{"formula": "Mo(110)/wz-Al0.67Sc0.33N(0001)/Mo(110) heterostructure under short-circuit conditions", "case": "8 cation planes thick, ordered alloy with zigzag chains of the rarer cation, bcc Mo strained to fit the film, abrupt single-domain model, with 1/3 H added for each outermost cation at its top interface, polarized away from the top interface", "xc": "LDA on r2SCAN+rVV10 geometries", "remark": "not checked against measurements; includes any change in the interface's reconstruction", "uncorrected ΔEH vs. stoichiometric interface and H2 (0 K) [eV per H added]": -0.22}